Computed values

Q: What does SevenNet-l3i5 (machine-learned potential) give for orthorhombic Al2CoO8Se [Cmmm, No. 65]?
A: The bulk modulus is 151 GPa.